formula & space group & functional & enthalpy of formation [eV/atom] \\
\hline
Y$_3$Co$_3$Ga$_8$ & Immm & r²SCAN & -0.51 \\
Na12LiIn6 & R-3 & r2SCAN+rVV10 & -0.15 \\